Relaxed structures from a DFT study of these cases:
- H2 adsorbed on a full inhibitor layer of ethanethiol (bound by EtSH → C2H5S* + ½ H2; 6.1 per nm²) on bare W(110)
- the reaction C2H5S* + H2 → EtSH + H* at a full inhibitor layer of ethanethiol (bound by EtSH → C2H5S* + ½ H2; 6.1 per nm²) on bare W(110)

They can include metastable forms and reference structures, such as a clean host or a free molecule. Learned potentials proposed many of the starting structures, and made any amorphous part.

A slab (C18H47S9W84), relaxed in r2SCAN+rVV10 with the first 42 atoms held:
158
Lattice="12.9382 0 0 -5.9863 11.47 0 0 0 27.5" pbc="T T F"
W 3.862 0.273 6
W 11.586 0.819 6
W 6.373 1.365 6
W 1.159 1.912 6
W 8.883 2.458 6
W 3.669 3.004 6
W -1.545 3.55 6
W 6.179 4.096 6
W 0.965 4.643 6
W 8.69 5.189 6
W 3.476 5.735 6
W -1.738 6.281 6
W 5.986 6.827 6
W 0.772 7.374 6
W 8.497 7.92 6
W 3.283 8.466 6
W -1.931 9.012 6
W 5.793 9.558 6
W 0.579 10.104 6
W -4.635 10.651 6
W 3.09 11.197 6
W 0 0 8.235
W 7.724 0.546 8.235
W 2.51 1.092 8.235
W 10.235 1.639 8.235
W 5.021 2.185 8.235
W -0.193 2.731 8.235
W 7.531 3.277 8.235
W 2.317 3.823 8.235
W 10.042 4.37 8.235
W 4.828 4.916 8.235
W -0.386 5.462 8.235
W 7.338 6.008 8.235
W 2.124 6.554 8.235
W -3.09 7.101 8.235
W 4.635 7.647 8.235
W -0.579 8.193 8.235
W 7.145 8.739 8.235
W 1.931 9.285 8.235
W -3.283 9.832 8.235
W 4.441 10.378 8.235
W -0.772 10.924 8.235
W 3.852 0.271 10.467
W 11.591 0.815 10.466
W 6.372 1.363 10.486
W 1.152 1.92 10.469
W 8.885 2.46 10.471
W 3.671 3.007 10.466
W -1.547 3.547 10.465
W 6.17 4.095 10.467
W 0.971 4.639 10.466
W 8.689 5.187 10.485
W 3.469 5.744 10.468
W -1.736 6.283 10.47
W 5.988 6.831 10.466
W 0.771 7.371 10.465
W 8.487 7.918 10.467
W 3.288 8.462 10.466
W -1.932 9.009 10.485
W 5.786 9.567 10.468
W 0.581 10.107 10.471
W -4.633 10.654 10.466
W 3.088 11.194 10.465
W 7.74 0.546 12.619
W 10.23 1.63 12.642
W 5.021 2.169 12.618
W 10.057 4.369 12.619
W -0.39 5.452 12.64
W 7.338 5.992 12.619
W -0.564 8.192 12.619
W 1.928 9.275 12.642
W -3.283 9.814 12.619
W 0.004 0.002 12.66
W 2.526 1.086 12.656
W -0.171 2.725 12.685
W 7.536 3.276 12.741
W 2.322 3.825 12.66
W 4.842 4.91 12.655
W 2.146 6.548 12.684
W -3.085 7.099 12.741
W 4.639 7.649 12.661
W 7.159 8.733 12.656
W 4.463 10.372 12.684
W -0.767 10.922 12.739
S 9.307 2.961 14.511
S 5.675 3.57 14.545
S -1.315 6.782 14.507
S 7.993 7.392 14.543
S 0.996 10.605 14.509
S -2.638 11.208 14.544
S 1.24 2.958 14.711
S 3.557 6.779 14.71
S 5.873 10.602 14.71
H 3.769 2.542 15.619
H 6.107 6.334 15.629
H -4.529 10.165 15.634
H 10.853 1.128 15.655
H 0.234 4.953 15.657
H 2.538 8.766 15.662
H 7.456 1.172 15.755
H 9.802 4.985 15.771
H -0.832 8.805 15.77
H -1.837 3.784 15.877
H 0.467 7.604 15.891
H 2.772 11.447 15.891
C 7.677 0.121 15.952
C 11.661 0.475 15.988
H -0.347 1.047 15.968
C 4.791 2.711 15.963
C 10.022 3.932 15.955
C 1.045 4.304 15.987
H 1.973 4.878 15.96
C 7.118 6.552 15.978
C -0.613 7.752 15.957
C 3.356 8.122 15.988
H 4.279 8.704 15.958
C -3.522 10.395 15.988
H 5.282 1.744 16.084
H 7.644 5.609 16.14
H -2.994 9.459 16.177
H 1.96 0.798 16.922
H 4.367 4.534 17.029
H 6.613 8.396 16.968
C 4.852 3.572 17.206
C 7.132 7.461 17.188
C -3.524 11.333 17.177
C 9.443 3.427 17.26
H 8.358 3.559 17.284
C -1.21 7.249 17.254
H -2.294 7.379 17.264
C 1.094 11.098 17.254
H 0.007 11.208 17.253
H 9.653 2.365 17.402
H -0.123 3.101 17.367
C 0.793 3.697 17.353
H -1.001 6.186 17.4
H 2.193 6.922 17.375
C 3.114 7.511 17.355
H 1.322 10.042 17.418
H 4.488 10.755 17.363
C 5.415 11.335 17.351
H 3.477 0.101 17.503
H 5.883 3.761 17.514
H 8.152 7.704 17.497
H 3.936 6.852 17.642
H 6.227 10.667 17.646
H 1.618 3.046 17.654
H 4.337 3.075 18.035
H 6.628 6.977 18.031
H -4.054 10.877 18.019
H 7.48 0.2 18.097
H 11.32 0.646 18.114
H 9.871 3.977 18.104
H 0.697 4.482 18.111
H -0.793 7.798 18.105
H 3.033 8.293 18.116
H 9.225 6.337 19.785
H -2.982 6.456 19.833

A slab (C18H47S9W84), relaxed in r2SCAN+rVV10 with the first 42 atoms held:
158
Lattice="12.9382 0 0 -5.9863 11.47 0 0 0 27.5" pbc="T T F"
W 3.862 0.273 6
W 11.586 0.819 6
W 6.373 1.365 6
W 1.159 1.912 6
W 8.883 2.458 6
W 3.669 3.004 6
W -1.545 3.55 6
W 6.179 4.096 6
W 0.965 4.643 6
W 8.69 5.189 6
W 3.476 5.735 6
W -1.738 6.281 6
W 5.986 6.827 6
W 0.772 7.374 6
W 8.497 7.92 6
W 3.283 8.466 6
W -1.931 9.012 6
W 5.793 9.558 6
W 0.579 10.104 6
W -4.635 10.651 6
W 3.09 11.197 6
W 0 0 8.235
W 7.724 0.546 8.235
W 2.51 1.092 8.235
W 10.235 1.639 8.235
W 5.021 2.185 8.235
W -0.193 2.731 8.235
W 7.531 3.277 8.235
W 2.317 3.823 8.235
W 10.042 4.37 8.235
W 4.828 4.916 8.235
W -0.386 5.462 8.235
W 7.338 6.008 8.235
W 2.124 6.554 8.235
W -3.09 7.101 8.235
W 4.635 7.647 8.235
W -0.579 8.193 8.235
W 7.145 8.739 8.235
W 1.931 9.285 8.235
W -3.283 9.832 8.235
W 4.441 10.378 8.235
W -0.772 10.924 8.235
W 3.851 0.271 10.463
W 11.595 0.814 10.462
W 6.371 1.371 10.493
W 1.152 1.92 10.47
W 8.888 2.462 10.467
W 3.671 3.005 10.466
W -1.544 3.547 10.466
W 6.163 4.101 10.457
W 0.969 4.638 10.468
W 8.685 5.183 10.49
W 3.468 5.743 10.466
W -1.738 6.278 10.479
W 5.989 6.833 10.465
W 0.77 7.371 10.463
W 8.488 7.916 10.467
W 3.288 8.462 10.463
W -1.931 9.007 10.482
W 5.785 9.567 10.467
W 0.581 10.111 10.472
W -4.634 10.653 10.465
W 3.086 11.196 10.468
W 7.733 0.529 12.629
W 10.232 1.628 12.621
W 5.011 2.172 12.621
W 10.066 4.397 12.642
W 4.84 4.913 12.642
W 7.345 5.996 12.629
W -0.563 8.193 12.615
W 1.932 9.269 12.638
W -3.281 9.814 12.618
W 0.002 -0.001 12.66
W 2.525 1.086 12.65
W -0.167 2.729 12.689
W 2.322 3.82 12.665
W -0.382 5.461 12.655
W 2.148 6.55 12.677
W -3.08 7.11 12.749
W 4.642 7.651 12.658
W 7.161 8.729 12.656
W 4.464 10.362 12.689
W -0.77 10.925 12.729
W 7.53 3.275 12.753
S 9.283 2.973 14.421
S 5.741 3.629 14.53
S -1.325 6.796 14.528
S 0.97 10.575 14.505
S -2.662 11.206 14.544
S 7.981 7.405 14.552
S 1.222 2.994 14.725
S 3.571 6.762 14.7
S 5.869 10.612 14.717
H 10.851 1.168 15.561
H 2.669 8.818 15.628
H 7.351 1.159 15.73
H 5.167 1.572 15.731
H 3.831 2.73 15.686
H 1.673 5.166 15.683
H 6.084 6.404 15.672
H -0.935 8.896 15.686
H -4.577 10.261 15.665
H 8.722 0.033 15.849
H -0.038 4.745 15.822
H 0.468 7.82 15.772
C 7.637 0.125 15.931
C 4.898 2.618 15.885
C -0.614 7.876 15.9
C 11.62 0.508 15.96
H -0.378 1.064 15.984
C 0.976 4.374 15.956
C 7.089 6.651 16.02
C 3.396 8.091 15.996
H 4.369 8.583 16.045
C -3.557 10.445 16.006
H -2.375 4.924 16.249
H 7.624 5.728 16.248
H -3.072 9.485 16.191
C 9.221 3.247 16.264
H 8.303 3.816 16.42
H -1.59 3.368 16.536
H 9.103 2.257 16.71
C 10.457 3.96 16.749
H 2.042 0.876 16.944
H 6.625 8.573 16.873
C 5.306 3.142 17.245
C 7.084 7.63 17.176
C 1.102 11.086 17.248
C -3.495 11.382 17.193
H 5.089 4.209 17.333
H 2.012 7.015 17.277
H -2.167 7.394 17.331
C -1.076 7.396 17.26
C 3.001 7.478 17.325
H 4.371 10.801 17.28
H 0.014 11.174 17.278
C 5.277 11.411 17.321
H 6.373 2.995 17.43
C 1.229 3.857 17.358
H 1.359 10.035 17.4
H 3.521 0.091 17.511
H 2.257 3.504 17.468
H -0.724 6.384 17.468
H 8.097 7.842 17.526
H 0.563 3.026 17.609
H 3.711 6.705 17.629
H 6.081 10.782 17.71
H 10.403 4.129 17.828
H 11.096 0.75 18.04
H 4.756 2.616 18.031
H 6.511 7.224 18.016
H -0.687 8.057 18.042
H -4.041 10.955 18.041
H 7.499 0.19 18.084
H 1.069 4.65 18.095
H 2.979 8.241 18.11
H 7.818 5.074 18.735
H 8.216 4.688 19.23

A slab (C18H45S9W84), relaxed in r2SCAN+rVV10 with the first 42 atoms held:
156
Lattice="12.9382 0 0 -5.9863 11.47 0 0 0 27.5" pbc="T T F"
W 3.862 0.273 6
W 11.586 0.819 6
W 6.373 1.365 6
W 1.159 1.912 6
W 8.883 2.458 6
W 3.669 3.004 6
W -1.545 3.55 6
W 6.179 4.096 6
W 0.965 4.643 6
W 8.69 5.189 6
W 3.476 5.735 6
W -1.738 6.281 6
W 5.986 6.827 6
W 0.772 7.374 6
W 8.497 7.92 6
W 3.283 8.466 6
W -1.931 9.012 6
W 5.793 9.558 6
W 0.579 10.104 6
W -4.635 10.651 6
W 3.09 11.197 6
W 0 0 8.235
W 7.724 0.546 8.235
W 2.51 1.092 8.235
W 10.235 1.639 8.235
W 5.021 2.185 8.235
W -0.193 2.731 8.235
W 7.531 3.277 8.235
W 2.317 3.823 8.235
W 10.042 4.37 8.235
W 4.828 4.916 8.235
W -0.386 5.462 8.235
W 7.338 6.008 8.235
W 2.124 6.554 8.235
W -3.09 7.101 8.235
W 4.635 7.647 8.235
W -0.579 8.193 8.235
W 7.145 8.739 8.235
W 1.931 9.285 8.235
W -3.283 9.832 8.235
W 4.441 10.378 8.235
W -0.772 10.924 8.235
W 3.852 0.271 10.468
W 11.591 0.815 10.466
W 6.372 1.363 10.486
W 1.152 1.92 10.469
W 8.885 2.46 10.471
W 3.671 3.007 10.466
W -1.547 3.547 10.464
W 6.17 4.095 10.467
W 0.971 4.639 10.466
W 8.689 5.187 10.485
W 3.469 5.743 10.468
W -1.736 6.284 10.47
W 5.988 6.831 10.466
W 0.77 7.371 10.465
W 8.486 7.918 10.467
W 3.288 8.462 10.466
W -1.932 9.01 10.485
W 5.787 9.567 10.469
W 0.581 10.107 10.471
W -4.633 10.654 10.466
W 3.087 11.194 10.465
W 7.74 0.546 12.618
W 10.23 1.629 12.642
W 5.022 2.169 12.621
W 10.058 4.37 12.617
W -0.389 5.451 12.64
W 7.339 5.992 12.62
W -0.564 8.192 12.618
W 1.927 9.275 12.641
W -3.282 9.814 12.621
W 0.003 0.002 12.661
W 2.526 1.087 12.657
W -0.171 2.726 12.685
W 7.537 3.276 12.74
W 2.321 3.826 12.66
W 4.843 4.91 12.655
W 2.146 6.549 12.684
W -3.084 7.099 12.739
W 4.638 7.649 12.661
W 7.161 8.733 12.656
W 4.463 10.372 12.684
W -0.766 10.923 12.739
S 9.304 2.965 14.508
S 5.671 3.571 14.545
S -1.323 6.779 14.507
S 7.982 7.39 14.547
S 0.995 10.603 14.509
S -2.639 11.212 14.546
S 1.24 2.954 14.71
S 3.555 6.778 14.71
S 5.871 10.604 14.711
H 10.853 1.134 15.648
H 3.766 2.556 15.632
H 0.251 4.962 15.647
H 6.07 6.386 15.631
H 2.553 8.779 15.65
H -4.548 10.2 15.63
H 7.45 1.174 15.747
H 9.76 4.999 15.761
H -0.867 8.815 15.758
C 7.688 0.126 15.941
H -1.85 3.829 15.863
C 10.007 3.952 15.946
H 0.461 7.646 15.862
C -0.621 7.768 15.944
H 2.782 11.464 15.862
C 11.656 0.478 15.987
H -0.35 1.046 15.973
C 4.782 2.748 15.981
C 1.049 4.3 15.987
H 1.985 4.86 15.972
C 7.085 6.578 15.983
C 3.354 8.121 15.988
H 4.287 8.687 15.976
C -3.536 10.401 15.984
H 5.284 1.792 16.14
H 7.584 5.621 16.15
H -3.03 9.45 16.158
H 2.001 0.803 16.946
H 4.348 4.611 16.968
H 6.651 8.447 16.959
C 4.819 3.652 17.194
C 7.119 7.489 17.192
C -3.513 11.319 17.187
C 9.445 3.438 17.254
H 8.358 3.549 17.287
C 0.773 3.695 17.35
H 2.157 6.924 17.349
C -1.182 7.255 17.253
H -2.269 7.369 17.286
C 3.079 7.512 17.349
C 1.133 11.097 17.253
H 0.047 11.215 17.281
H 9.676 2.38 17.396
H -0.152 3.112 17.353
H -0.953 6.196 17.393
H 1.358 10.039 17.404
H 4.476 10.753 17.353
C 5.397 11.342 17.35
H 3.494 0.05 17.522
H 5.844 3.846 17.52
H 8.143 7.682 17.522
H 1.585 3.033 17.659
H 3.893 6.851 17.658
H 6.213 10.684 17.659
H 4.278 3.192 18.026
H 6.573 7.034 18.024
H -4.062 10.867 18.019
H 7.545 0.189 18.09
H 11.286 0.656 18.107
H 9.869 3.995 18.096
H 0.679 4.481 18.106
H -0.756 7.81 18.094
H 2.981 8.294 18.108

A slab (C18H45S9W84), relaxed in r2SCAN+rVV10 with the first 42 atoms held:
156
Lattice="12.9382 0 0 -5.9863 11.47 0 0 0 27.5" pbc="T T F"
W 3.862 0.273 6
W 11.586 0.819 6
W 6.373 1.365 6
W 1.159 1.912 6
W 8.883 2.458 6
W 3.669 3.004 6
W -1.545 3.55 6
W 6.179 4.096 6
W 0.965 4.643 6
W 8.69 5.189 6
W 3.476 5.735 6
W -1.738 6.281 6
W 5.986 6.827 6
W 0.772 7.374 6
W 8.497 7.92 6
W 3.283 8.466 6
W -1.931 9.012 6
W 5.793 9.558 6
W 0.579 10.104 6
W -4.635 10.651 6
W 3.09 11.197 6
W 0 0 8.235
W 7.724 0.546 8.235
W 2.51 1.092 8.235
W 10.235 1.639 8.235
W 5.021 2.185 8.235
W -0.193 2.731 8.235
W 7.531 3.277 8.235
W 2.317 3.823 8.235
W 10.042 4.37 8.235
W 4.828 4.916 8.235
W -0.386 5.462 8.235
W 7.338 6.008 8.235
W 2.124 6.554 8.235
W -3.09 7.101 8.235
W 4.635 7.647 8.235
W -0.579 8.193 8.235
W 7.145 8.739 8.235
W 1.931 9.285 8.235
W -3.283 9.832 8.235
W 4.441 10.378 8.235
W -0.772 10.924 8.235
W 3.851 0.271 10.467
W 11.591 0.816 10.466
W 6.372 1.363 10.486
W 1.152 1.92 10.469
W 8.885 2.46 10.47
W 3.671 3.007 10.466
W -1.547 3.548 10.465
W 6.169 4.094 10.467
W 0.97 4.639 10.466
W 8.689 5.186 10.485
W 3.47 5.744 10.468
W -1.736 6.283 10.47
W 5.988 6.831 10.466
W 0.77 7.371 10.465
W 8.486 7.918 10.467
W 3.287 8.462 10.466
W -1.932 9.01 10.485
W 5.787 9.567 10.468
W 0.581 10.107 10.47
W -4.633 10.654 10.466
W 3.087 11.194 10.465
W 7.739 0.546 12.617
W 10.231 1.629 12.643
W 5.02 2.168 12.616
W 10.057 4.37 12.617
W -0.39 5.452 12.643
W 7.337 5.991 12.616
W -0.564 8.194 12.618
W 1.927 9.276 12.643
W -3.284 9.815 12.615
W 0.004 0.002 12.657
W 2.524 1.085 12.661
W -0.173 2.725 12.683
W 7.536 3.275 12.744
W 2.321 3.826 12.657
W 4.841 4.909 12.66
W 2.144 6.549 12.683
W -3.084 7.098 12.743
W 4.639 7.649 12.657
W 7.159 8.732 12.66
W 4.461 10.372 12.684
W -0.767 10.922 12.743
S 9.307 2.964 14.513
S 5.679 3.56 14.545
S -1.314 6.788 14.513
S 7.994 7.381 14.545
S 1.002 10.609 14.513
S -2.627 11.203 14.546
S 1.251 2.934 14.701
S 3.567 6.758 14.702
S 5.885 10.581 14.702
H 10.983 1.168 15.638
H 3.767 2.566 15.635
H 0.362 4.99 15.64
H 6.08 6.394 15.637
H 2.673 8.812 15.641
H -4.541 10.212 15.635
H 7.442 1.191 15.741
H 9.756 5.015 15.743
H -0.865 8.836 15.748
H 8.782 0.037 15.838
H -1.839 3.863 15.838
H 0.478 7.685 15.839
C 7.7 0.148 15.933
C 10.017 3.972 15.934
C -0.604 7.793 15.936
C 11.725 0.45 15.992
H -0.242 0.948 16.012
H 5.255 1.69 16.028
C 4.804 2.681 15.957
C 1.103 4.272 15.993
H 2.075 4.77 16.013
H 7.568 5.525 16.044
C 7.115 6.514 15.961
C 3.417 8.095 15.993
H 4.387 8.596 16.014
H -3.054 9.334 16.029
C -3.504 10.326 15.957
H 2.184 0.658 17.1
H 4.505 4.485 17.099
H 6.809 8.329 17.081
C 4.934 3.489 17.231
C 7.239 7.335 17.227
C -3.373 11.132 17.232
H -0.212 3.149 17.308
C 9.478 3.465 17.255
H 8.39 3.557 17.296
C 0.751 3.667 17.337
H 2.104 6.969 17.308
C -1.142 7.282 17.256
H -2.23 7.376 17.299
C 3.065 7.489 17.338
H 4.423 10.799 17.309
C 1.173 11.115 17.255
H 0.085 11.209 17.295
C 5.386 11.317 17.338
H 9.73 2.413 17.409
H -0.892 6.229 17.405
H 1.424 10.063 17.411
H 5.979 3.605 17.529
H 8.282 7.456 17.528
H -2.328 11.248 17.529
H 1.506 2.943 17.652
H 3.822 6.766 17.653
H 6.141 10.595 17.655
H 4.402 2.991 18.048
H 6.704 6.846 18.047
H -3.904 10.634 18.049
H 7.58 0.224 18.083
H 11.315 0.626 18.105
H 9.898 4.043 18.084
H 0.695 4.444 18.106
H -0.719 7.855 18.086
H 3.007 8.265 18.107

A slab (C16H41S8W84), relaxed in r2SCAN+rVV10 with the first 42 atoms held:
149
Lattice="12.9382 0 0 -5.9863 11.47 0 0 0 27.5" pbc="T T F"
W 3.862 0.273 6
W 11.586 0.819 6
W 6.373 1.365 6
W 1.159 1.912 6
W 8.883 2.458 6
W 3.669 3.004 6
W -1.545 3.55 6
W 6.179 4.096 6
W 0.965 4.643 6
W 8.69 5.189 6
W 3.476 5.735 6
W -1.738 6.281 6
W 5.986 6.827 6
W 0.772 7.374 6
W 8.497 7.92 6
W 3.283 8.466 6
W -1.931 9.012 6
W 5.793 9.558 6
W 0.579 10.104 6
W -4.635 10.651 6
W 3.09 11.197 6
W 0 0 8.235
W 7.724 0.546 8.235
W 2.51 1.092 8.235
W 10.235 1.639 8.235
W 5.021 2.185 8.235
W -0.193 2.731 8.235
W 7.531 3.277 8.235
W 2.317 3.823 8.235
W 10.042 4.37 8.235
W 4.828 4.916 8.235
W -0.386 5.462 8.235
W 7.338 6.008 8.235
W 2.124 6.554 8.235
W -3.09 7.101 8.235
W 4.635 7.647 8.235
W -0.579 8.193 8.235
W 7.145 8.739 8.235
W 1.931 9.285 8.235
W -3.283 9.832 8.235
W 4.441 10.378 8.235
W -0.772 10.924 8.235
W 3.868 0.274 10.478
W 11.596 0.815 10.467
W 6.381 1.368 10.487
W 1.158 1.917 10.467
W 8.889 2.464 10.474
W 3.673 3.005 10.467
W -1.548 3.547 10.466
W 6.17 4.097 10.463
W 0.97 4.636 10.465
W 8.685 5.184 10.49
W 3.468 5.747 10.467
W -1.741 6.282 10.472
W 5.985 6.835 10.468
W 0.765 7.361 10.463
W 8.483 7.918 10.467
W 3.282 8.475 10.479
W -1.935 9.008 10.485
W 5.784 9.572 10.469
W 0.593 10.1 10.464
W -4.627 10.654 10.467
W 3.088 11.21 10.459
W 7.73 0.533 12.606
W 10.25 1.645 12.643
W 5.054 2.168 12.645
W 10.058 4.366 12.627
W 4.845 4.915 12.636
W -0.39 5.45 12.637
W 7.335 6.006 12.634
W -0.564 8.191 12.638
W 1.94 9.322 12.618
W -3.296 9.824 12.611
W 0.011 0.005 12.656
W 2.531 1.082 12.653
W -0.165 2.723 12.687
W 7.538 3.3 12.747
W 2.33 3.823 12.66
W 2.146 6.535 12.676
W -3.079 7.105 12.721
W 4.617 7.657 12.674
W 7.145 8.744 12.66
W 4.432 10.393 12.698
W -0.748 10.931 12.731
H 0.238 9.502 13.749
S 9.245 2.897 14.514
S 5.678 3.616 14.536
S -1.317 6.788 14.498
S -2.458 11.284 14.498
S 7.945 7.409 14.561
S 1.25 2.912 14.7
S 3.416 6.981 14.743
S 5.883 10.606 14.694
H 1.954 8.796 15.441
H 11.479 1.403 15.475
H 0.223 4.894 15.628
H 9.638 5.057 15.567
H 5.987 6.495 15.638
H 3.665 9.22 15.601
H 3.869 2.502 15.688
H -2.962 9.201 15.669
C 2.93 8.439 15.789
H -4.278 10.382 15.778
H -1.993 3.905 15.904
C 9.861 4.037 15.884
C -3.199 10.245 15.881
C 11.664 0.457 15.989
C 4.851 2.837 16.03
C 1.019 4.241 15.988
H 1.948 4.814 16.008
C 6.995 6.691 16.007
H -0.78 8.65 15.957
H 0.368 7.305 16.109
C -0.69 7.571 16.085
H 7.479 5.741 16.24
H 5.462 1.966 16.279
H 9.589 0.105 16.462
H 12.641 0.519 16.477
H 4.214 4.739 16.825
H 6.54 8.605 16.883
C 10.563 0.084 16.958
H 8.102 3.74 17.1
C 9.188 3.676 17.191
C 4.759 3.85 17.152
H -2.52 7.275 17.196
C 7.012 7.662 17.168
C -2.663 10.715 17.216
H -0.237 3.051 17.296
C 0.701 3.612 17.33
C -1.454 7.048 17.282
C 2.901 8.037 17.251
H -1.578 10.604 17.271
H 3.082 0.297 17.384
H -1.349 5.965 17.372
H 2.2 7.217 17.434
H 4.731 10.552 17.366
H 9.436 2.659 17.497
H 5.747 4.166 17.491
H 8.032 7.877 17.497
H 1.488 2.919 17.636
H 3.889 7.704 17.578
H 10.538 0.782 17.8
H 2.603 8.884 17.876
H 4.23 3.416 18.006
H 9.504 4.361 17.983
H 6.464 7.243 18.018
H -3.107 10.129 18.027
H 0.61 4.381 18.104
H -1.081 7.505 18.203
